Simulation summary

We ran DFT (r2SCAN) on Be2Bi2O7Si (space group P-421m) and found that its electronic contribution to the dielectric constant from r2SCAN is 4.58.
We ran RPBE on the (01-18) face of C2Hf2N2ScZr (space group R3m) and found that its RPBE adsorption energy of H is -0.10 eV.